{"compound": "Ga2O3", "space_group": "R-3c", "system": "corundum-type structure, in shear on (0001) along [-1100], other stresses relaxed", "method": "HSE06 on r2SCAN geometries", "remark": "past the first instability in r2SCAN; on a coarse k-mesh that may miss the band edges", "bandgap at the r2SCAN peak stress [eV]": 3.96}
{"compound": "SiC", "space_group": "F-43m", "system": "tensile axis ∥ [211], all other σ_ij = 0", "method": "DFT (r2SCAN)", "remark": "on a k-mesh that may miss the band edges", "computed band-gap energy at 0% tensile elongation [eV]": 1.72, "computed band-gap energy at 1% tensile elongation [eV]": 1.66, "computed band-gap energy at 2.5% tensile elongation [eV]": 1.57, "computed band-gap energy at 5% tensile elongation [eV]": 1.41, "computed band-gap energy at 7.5% tensile elongation [eV]": 1.26, "computed band-gap energy at 10% tensile elongation [eV]": 1.12}